compound & system & theory & remark & result \\
\hline
gaseous GeFBr & name: bromofluorogermylene & PBE0-D3(BJ)//ωB97X-D3(BJ) & - & vertical ionization potential 10.45 eV \\
bare Co(0001) & surface Co atom (bonded to H and 9 Co, and to Ge of the adsorbate; 0.1 Å above the adsorbate-free surface's top heavy atom; one of 3 alike) beside reacted GeH4 (split into GeH (on Co) and 3 × H (on Co)), coverage 1.19 per nm² & r2SCAN on r2SCAN+rVV10 geometries & other products may be lower & Co Bader charge (ground state) -0.01 e; Co Bader charge (core-hole state, incl. hole charge) -0.10 e; local spin magnetic moment on Co in the ground state 1.53 μ_B; Co local magnetic moment (spin part, with core hole) 0.19 μ_B \\
low quartz (SiO2) & hafnium-fluorine pair (Hf_Si–F_O), charge -1, atom: Hf with 3 O at 1.95 to 2.00 Å and 1 F at 1.97 Å, part of the defect & PBEsol ΔSCF on r2SCAN geometries & such values missed their lab check, which had only other elements; the frozen core may make Hf's shifts 10 to 20% too large & Hf 4f XPS chemical shift vs. Hf on the Si site (q = 0) -1.49 eV \\
Sn-substitutional In in freestanding ML 1T-SnS2 & - & HSE06 hybrid DFT & - & charge state with the lowest formation energy at midgap EF -1 e; most positive stable charge state 1 e; most negative stable charge state -1 e \\